Compound	Case	Functional	Remark	Modification-induced vacuum level shift, measured against the potential deep inside the slab [eV]
rearranged form of fluorinated rutile TiO2(110), with terminal F and bridging F, after replacing 3.5 O per nm² by 2 F each	1.15 nm² surface cell	HSE06//r2SCAN+rVV10	a rebuilt layer, which a real surface needn't reach; sensitive to the slab's thickness	0.33
rearranged NH2/NH-terminated amorphous Si3N4 after replacement of 3.4 NH2/nm² with F	1.16 nm² surface cell	rev-vdW-DF2//r2SCAN+rVV10	one patch of a glass that a learned potential made	1.31
initially clean wurtzite ZnO(10-10) surface after adsorption of 3.0 HF molecules per nm²	1.34 nm² surface cell	HSE06//r2SCAN+rVV10	-	1.21
Si0.5Ge0.5(100)-(2×1), with one H on each dimer atom, after replacing 3.3 H per nm² by F	1.23 nm² cell	r2SCAN+rVV10	one random arrangement of the alloy; this method missed its lab check on level shifts	0.70